Calculated properties

When Hg3PI3 in Pm is calculated with DFT (LDA) (remark: doubtful: it includes the strain energy of another functional's geometry), the formation enthalpy is -0.4 eV per atom.
We ran PET-OMAD-S (machine-learned potential) on In3GaAl2N6 in P3m1 and found that its mean atomic volume is 13 Å3/atom.